DFT results

isolated slab with 6 metal-atom layers built from bulk P21/c ZrO2 in the (-111) orientation, clean surfaces, 2 Dy substituting for Zr and 1 O vacancy per 44 Å² cell, dopants in the subsurface (second) cation layer / r²SCAN+rVV10 (remark: not checked against measurements; includes a move of the O vacancy to the surface) / site-averaged dysprosium effective coordination number 7.1 / mean Dy bond distance 2.296 Å / mean QTAIM charge of Dy 2.12 e / min. Dy–Dy pair distance 3.65 Å / shortest Dy–V_O distance 4.58 Å / mean change of the bond vectors well away from the dopants 0.09 Å